First-principles data

- CH3CHCH2 adsorbed on the Mo(321) surface: optB88-vdW//rev-vdW-DF2 (remark: the same calculation in rev-vdW-DF2 missed its lab check on binding energies) G_ads (harmonic), 10 Pa, 200 °C -0.41 eV, G_ads (harmonic), 10 Pa, 300 °C -0.14 eV, G_ads (harmonic), 10 Pa, 400 °C 0.12 eV